## rhombohedral As1 Au1 Cl1 Sb1 in R3m
AM05 results
DOS within ~0.2 eV of EF: 0.664 states/eV per atom
Fermi-surface average of vF: 4.953 10⁵ m/s

## tetragonal Ba2 O6 Ti1 Zr1 in P4mm
PBEsol results
remark: without LO-TO splitting
highest optical phonon frequency at Γ: 756 cm-1

## trigonal Ba1 O9 Sn1 Sr2 Ti2 in P3m1, +1% isotropic strain within the (11-20) plane
PBE results
remark: doubtful
orientationally averaged effective hole mass (harmonic average): 1.222 m0

## rhombohedral C4 Ge1 Si3 Sn2 in R3m, -0.5% isotropic strain within the (0001) plane
PBEsol results
DOS within ~0.2 eV of EF: 0.110 states/eV per atom
energy relative to the unstrained structure: 0.772 meV atom⁻¹
average of the two in-plane principal stresses (tension taken as positive): -1.608 GPa

## monoclinic Mo3 S7 Se1 V1 in Cm
LDA results
remark: doubtful
DOS within ~0.4 eV of EF: 0.255 states/eV per atom

## Sn2SSe in Amm2
TASK results
remark: doubtful
calculated Eg (direct): 1.575 eV

## orthorhombic C2 Ca1 O6 Sr1 in Pmc2₁
r²SCAN+D4 results
orientationally averaged effective hole mass (harmonic average): 3.969 m0

## trigonal Al1 C1 Hf1 Nb1 in P-3m1
PET-MAD-S 1.6 (machine-learned potential) results
E_form: -0.70 eV atom⁻¹

## beta-Zn₂V₂O₇ in C2/m, +3% isotropic strain within the (010) plane
GW (G0W0 from PBE) results
calculated band gap Eg: 3.76 eV

## monoclinic Cu4 In3 O8 Sc1 in P2/m
LDA results
remark: doubtful: it includes the strain energy of another functional's geometry
E_form: -1.66 eV atom⁻¹

## hexagonal Au2 Ga1 Gd2 P1 in P-6m2, at a pressure of 6 GPa
PBEsol results
ΔV/V0: -5.779 %

## orthorhombic Hf1 O4 Zr1 in Pban, -1% isotropic strain within the (100) plane
PET-OMAD-S (machine-learned potential) results
atomic volume: 10.8 Å³/atom

## monoclinic Ge3 Si2 Sn1 in Cc, +0.75% isotropic strain within the (001) plane
r2SCAN results
orientationally averaged effective hole mass (harmonic average): 0.113 m0
energy relative to the unstrained structure: 1.319 meV atom⁻¹
average of the two in-plane principal stresses (tension taken as positive): 1.318 GPa

## Na2TiWO6 in P4/mmm
WC results
E_form: -2.58 eV atom⁻¹

## half-Heusler ScAuSn, +1.5% strain applied along the [001] axis
RPBE results
lowest optical phonon frequency at Γ (imaginary shown as negative): 138.6 cm-1

## tetragonal BaO2 in I4/mmm
PBE0@PBE results
calculated Eg (direct): 4.746 eV